Calculated properties

At the ωB97M-V/SMD//B3LYP-D4 with no outer waters level, the aqueous [Rh(C2H3N3)(H2O)5]³⁺ ion (octahedral, singlet, ligand bound by 1 ring N, protonated at ring N; ligand, in any protonation state: 1,2,4-triazole) shows a Wiberg bond index between Rh and the ring N of the ligand of 0.51, a lowest Rh–O(H2O) WBI of 0.29 and a maximum rhodium–water bond order (Wiberg) of 0.38.